Calculated properties

Q: What does PBE0-D3(BJ)//ωB97X-D3(BJ) give for the gas-phase ligand exchange PtH2(MeCp)(CH3) + AlH3 → PtH3(MeCp) + AlH2(CH3) (remark: not checked against measurements; part of the path wasn't followed, so the barrier may be higher)?
A: The singlet TS enthalpy at 298 K with respect to the isolated reactants (step 2 of 2) is -41.4 kJ/mol.

Q: What does PBEsol on HSE06 geometries give for the $\mathrm{Mg_{Si}}$–$\mathrm{Hf_{Si}}$ center in beta-trisilicon tetranitride (charge -1, spin 1/2, about Cs symmetry, nucleus: Mg with 4 N at 1.90 to 2.01 Å, part of the defect, 2.01 Å from the atom with the most spin) (remark: the isotropic part lacks core polarization)?
A: The isotropic part of the ²⁵Mg hyperfine tensor is 2.12 MHz and the b(²⁵Mg) = (A∥ − a)/2 is -0.15 MHz.

Q: What does r2SCAN on r2SCAN+rVV10 geometries give for a Fe atom (in C4FeO4; bonded to 4 C, and to O of the surface) of the adsorbed product of the step Fe(CO)5 → Fe(CO)4* + CO on monoclinic HfO$_{2}$($\bar{1}$11) hydroxylated to 2.3 bridged and 2.3 terminal OH groups/nm² (surface coverage 0.76 nm⁻²) (remark: the product may have lower forms)?
A: The Bader atomic charge q(Fe) in the electronic ground state is 0.84 e.

Q: What does r²SCAN give for an Na atom dissolved interstitially in amorphous HfO$_{2}$ (E$_{F}$ = (E$_{VBM}$ + E$_{CBM}$)/2) (remark: not checked against measurements; a learned potential made the glass)?
A: The most stable charge state is 1 e.

Q: What does r2SCAN+rVV10 give for SrZrO$_{3}$ perovskite (2 Sc_Zr + 1 O vacancy per 8 f.u.) (min-energy config. found, stress = 0, SG Pm) (remark: not checked against measurements)?
A: The effective coordination number of Zr is 6, the largest Zr displacement magnitude u$_{max}$ from ideal positions is 0.04 Å, the avg. bond distance for Sc is 2.035 Å, the shortest Sc bond length is 1.932 Å, the effective coordination number of Sc is 4.9 and the largest Sc displacement magnitude u$_{max}$ from ideal positions is 0.16 Å.

Q: What does HSE06+D3(BJ) give for an O vacancy with 2 N in place of 2 O beside it near the interface of amorphous Al2O3 on monolayer MoS2 (in the amorphous Al$_{2}$O$_{3}$, 1.5 Å away from interface 1) (remark: one site in one model; shallow levels aren't counted; includes a wider rearrangement of the stack; a more oxidized form may be more stable; its depth differs with its charge)?
A: The stable charge state with the Fermi level at the VBM of monolayer MoS$_{2}$ is 3 e and the stable charge state with the Fermi level at the conduction band minimum of monolayer MoS$_{2}$ is 0.00 e.

Task: estimate the PBEsol ΔSCF on r2SCAN+rVV10 geometries result for an O atom (bonded to C and Al, and to Si of the surface) of intact adsorbed AlMe2(OiPr) on silicon (100) surface in the 2×1 reconstruction with one fluorine atom bonded to each dimer atom (surface coverage 0.85 nm⁻²) (remark: not checked against measurements; at best metastable, as a reacted form is lower).
Answer: O 1s BE shift (ref. O bound to C and Al in DMAI vapor) 1.95 eV

Q: What does r2SCAN-D4/SMD//B3LYP-D4 give for the aqueous reaction of H$_{3}$PO$_{4}$ plus H$_{3}$O⁺ with Si(OH)$_{3}$-OB(OH)$_{2}$ (a cluster representing borosilicate glass) that breaks the Si-O bond (associative reaction path, 1 M etchant as a preformed complex, 3 added explicit waters) (remark: this method missed its lab check)?
A: The free energy of activation ΔG$_{act}$ (25 °C, max. rise from reactants or any prior minimum) is 59.5 kJ/mol and the per-bond log10 TST rate (rate in s⁻¹) for 1 M preassociated etchant at T = 25 °C is 2.4.

Task: estimate the ωB97M-V//ωB97X-D3(BJ) result for the gas-phase silylation ScCp2Cl + Si2H6 → Sc(SiH3)Cp2 + SiH3Cl (remark: not checked against measurements; the saddle lies below the separated products).
Answer: enthalpic barrier at 298 K from infinitely separated reactants along the singlet reaction path 99.4 kJ/mol

Q: What does HSE06 ΔSCF on r2SCAN geometries give for the $\mathrm{V_{As}}$–$\mathrm{Be_{Al}}$ center in zinc-blende aluminium arsenide (F$\bar{4}$3m) (charge 0, atom: As with 1 Be at 2.22 Å and 3 Al at 2.45 to 2.46 Å, 2.2 Å from the defect) (remark: such values missed their lab check; one k-point can split like atoms by about 0.3 eV)?
A: The As 3d core-level shift relative to the perfect crystal is -0.13 eV.

Task: estimate the DD-PBE0 + transition-state theory with r2SCAN prefactors result for interstitial hydrogen in amorphous indium gallium zinc oxide (In:Ga:Zn = 2:1:1) (simulation cell of 171 atoms, sample ID 8) (remark: a learned potential made the glass; the activation energy is too high, to judge by measurements).
Answer: log₁₀(D₀ / cm² s⁻¹) for charge state +1, 100–400 °C -2.1

Task: estimate the r2SCAN + T-matrix and Boltzmann transport result for $\mathrm{Ca_{C}}$ in diamond (carbon) (q = +2, 2S = 2, no scattering by free electrons or holes) (remark: this method missed its lab check on dopants that give free carriers; leaves out scattering by the defect's spin or reorientation; may not be converged in the phonon mesh; rough, as its spin state depends on the k-points).
Answer: critical defect density n$_{c}$ for a 10% loss of lattice thermal conductivity (LTC) at 300 K 1.3e+18 cm^-3 and critical defect density n$_{c}$ for a 50% loss of lattice thermal conductivity (LTC) at 300 K 1.8e+19 cm^-3

Q: What does RPBE//rev-vdW-DF2 give for SiHCl2 adsorbed on Si-terminated tetragonal MoSi2(112) precovered with 1.8 C6H6 per nm² (1.65 nm² cell) (remark: the same calculation in rev-vdW-DF2 missed its lab check on clean surfaces)?
A: The ΔE$_{f}$ (vs. HCl(g), SiH$_{4}$(g), H$_{2}$(g)) is -1.60 eV.

Q: What does PBE0-D3(BJ)//ωB97X-D3(BJ) give for the gas-phase reaction of Pt(CH$_{3}$)$_{2}$ with PH$_{3}$ giving the oxidative-addition product PtH(CH$_{3}$)$_{2}$(PH$_{2}$) (remark: the same calculation in ωB97M-V missed its lab check on activation energies; a lower saddle may exist; strong spin-orbit coupling is left out)?
A: The activation enthalpy ΔH‡ at 298 K for the triplet pathway from isolated reactants is 94.7 kJ/mol.

Q: What does HSE give for C on S's site in free-standing monolayer MoS2 (2H) under 2% biaxial compression (remark: such sites, shapes and spins missed their lab check)?
A: The total spin magnetisation (q = 0) is 0.0 μB, the nearest-neighbor C–Mo distance in charge state 0 is 1.99 Å, the Bader charge of the C atom in charge state 0 is -0.85 e, the total spin magnetisation (q = -1) is 1 μB, the nearest-neighbor C–Mo distance in charge state -1 is 2.02 Å and the Bader charge of the C atom in charge state -1 is -0.91 e.

Task: estimate the r²SCAN result for a Ga atom (bonded to 4 O; 3.99 Å from the defect) at interstitial H (charge -1; as a hydroxyl; nearest metals Zn at 2.3 Å, Ga at 2.4 Å, Ga at 2.5 Å, Zn at 2.6 Å and Ga at 3.3 Å) in amorphous Ga-Zn oxide (Ga:Zn = 2:1) (remark: not checked against measurements; a learned potential made the glass; it may ionize in a larger cell; metals trap two of the electrons; without the cell's charged background, about 0.2 eV higher per unit of positive charge; with the core hole its sign may differ).
Answer: initial-state contribution to the Ga 1s binding energy shift from the average over Ga atoms in the defect-free film 0.45 eV and Ga 1s binding energy shift in the initial-state approximation, relative to the same atom without the defect 0.08 eV